* L11 PtCu, +3% biaxial strain in the (11-20) plane: r²SCAN c 13.17 Å, ρ 15.18 g/cm3, average nearest-neighbor distance ⟨d_NN⟩ 2.661 Å, min. Cu–1NN distance 2.661 Å, longest Cu–X distance (X = first-shell neighbor) 2.764 Å, perpendicular strain ε_⊥ along the (112̄0) normal -2.026 % [experiment: unstrained PtCu (hongshiite, R-3m): density = 15.63 g/cm³; unstrained PtCu (L1_1 (rhombohedral, ordered), R-3m): a = 2.7, c = 12.9 Å]
* ordered Ge₀.₅Si₀.₅C [P6̄m2, hexagonal], +1% uniaxial strain along [11-20]: r²SCAN+D3(BJ) c 6.988 Å, ρ 3.434 g/cm3, average nearest-neighbor distance ⟨d_NN⟩ 1.819 Å, min. Si–1NN distance 1.818 Å, longest Si–X distance (X = first-shell neighbor) 1.826 Å, average lateral strain -0.151 %
* TaAu [P4/nmm, tetragonal], +1.2% uniaxial strain along [100]: r²SCAN c 8.464 Å, ρ 17.75 g/cm3, average nearest-neighbor distance ⟨d_NN⟩ 2.870 Å, min. Au–1NN distance 2.870 Å, longest Au–X distance (X = first-shell neighbor) 2.998 Å, average lateral strain -0.376 %
* CsNa₂Au₃Bi₂ [R3̄m, rhombohedral]: r²SCAN (remark: doubtful: two programs disagree under PBEsol) c 24.80 Å
* CuGa2AsS2 [I-4m2], -1% uniaxial strain along [100]: HSE06 c 16.45 Å, ρ 4.691 g/cm3, average nearest-neighbor distance ⟨d_NN⟩ 2.344 Å, min. S–1NN distance 2.329 Å, average lateral strain 0.264 %
* FeNi₃Al₄ [P4/mmm, tetragonal], -2.4% biaxial strain in the (100) plane: r²SCAN c 11.11 Å, ρ 6.148 g/cm3, average nearest-neighbor distance ⟨d_NN⟩ 2.449 Å, min. Fe–1NN distance 2.433 Å, longest Fe–X distance (X = first-shell neighbor) 2.433 Å, perpendicular strain ε_⊥ along the (100) normal 3.261 %
* AgCuF6 [R-3], +2.4% biaxial strain in the (11-20) plane: HSE06 c 13.89 Å, ρ 4.414 g/cm3, average nearest-neighbor distance ⟨d_NN⟩ 1.904 Å, min. F–1NN distance 1.879 Å, longest F–X distance (X = first-shell neighbor) 2.066 Å, perpendicular strain ε_⊥ along the (112̄0) normal -0.741 %
* vanadium aluminium carbide MAX phase [P6₃/mmc, hexagonal], -1% uniaxial strain along [11-20]: r²SCAN c 13.15 Å, ρ 4.974 g/cm3, average nearest-neighbor distance ⟨d_NN⟩ 2.183 Å, min. C–1NN distance 2.003 Å, longest C–X distance (X = first-shell neighbor) 2.012 Å, average lateral strain 0.215 % [experiment: unstrained V2AlC (MAX phase, P63/mmc): a = 2.91, c = 13.19 Å; unstrained V2AlC (P63/mmc): density = 4.81 g/cm³ (polycrystal)]